Calculated properties

At the r²SCAN level, an O atom (bonded to 2 In and 2 Zn; 3.32 Å from the defect) at an O vacancy (charge 0; the missing O was bonded to 2 In and 2 Zn; nearest metals In at 1.6 Å, In at 1.8 Å, Zn at 2.3 Å, Zn at 2.5 Å and Zn at 3.2 Å) in amorphous oxide with a metal composition of In:Ga:Zn = 3:1:1 (remark: such values missed their lab check; a learned potential made the glass; includes a lasting rearrangement of the glass) shows a quadrupole coupling C_Q of ¹⁷O of 1.91 MHz and a field-gradient asymmetry η of 0.25.

According to r2SCAN with semicore states, an O atom (bonded to 2 Ga and 1 Zn at 1.84 to 1.96 Å) in amorphous oxide with a metal composition of In:Ga:Zn = 1:4:1 (sample 3, generated by quenching, no defect introduced) (remark: such values missed their lab check; a learned potential made the glass) has a quadrupole coupling C_Q of ¹⁷O of 5.52 MHz.